Computed values

crystal & symmetry & theory & formation energy per atom [eV per atom] \\
\hline
LiAsF6 & P42/m & r2SCAN+rVV10 & -2.6 \\
Cu5Ga3S7 & P1 & r2SCAN meta-GGA & -0.6 \\
K$_{2}$HgO$_{2}$ & I4/mmm & r2SCAN+rVV10 & -1.2 \\
Sr$_{2}$ThC$_{6}$ & P2$_{1}$/c & r2SCAN+rVV10 & -0.2 \\
Cu$_{3}$TaTe$_{2}$Se$_{2}$ & P3m1 & HSE06+D3 & -0.3 \\
Ag3Hg3Sn4O12 & P-62m & r2SCAN meta-GGA & -1.0 \\
Cs2MgBr4 & I4/mmm & r2SCAN+rVV10 & -1.9 \\
AcThN2 & R-3m & r2SCAN meta-GGA & -1.6 \\